NaSrIn3P4 in P-43m | HSEsol | calculated band gap 0.8 eV
RbPbIClBr in Pmmm | PET-MAD-S 1.6 (machine-learned potential) | formation energy -1.5 eV/atom
GaAlSe3 in R3c | MACE-MPA-0 (machine-learned potential) | shear modulus (Hill average) 20.73 GPa | Young's modulus (Hill average) 56.04 GPa | elastic constant C11 104.2 GPa | elastic constant C12 60.89 GPa | elastic constant C13 33.80 GPa | elastic constant C33 105.1 GPa
Li4Cr3NiO8 in R-3m | DFT (LDA) (remark: not the ground state) | formation energy -2.2 eV/atom